According to HSE06+D3, orthorhombic InAlSe3 in Cmc21, No. 36 (+3% biaxial strain parallel to (010)) has a distance from Al to its farthest first-shell neighbor of 2.451 angstrom and a lattice strain Δd/d0 of the (010) planes of -2.153 %.
At the DFT (r2SCAN) level, orthorhombic TiAl2 in Cmmm, No. 65 (+1.5% biaxial strain parallel to (100)) shows a distance from Al to its farthest first-shell neighbor of 2.929 angstrom and a lattice strain Δd/d0 of the (100) planes of -0.954 %.